DFT results

At the PET-OMat-S (machine-learned potential) level, ordered Au₄Sn₀.₅Si₀.₅ (P4̄2m) shows a volume of 20 Å³/atom.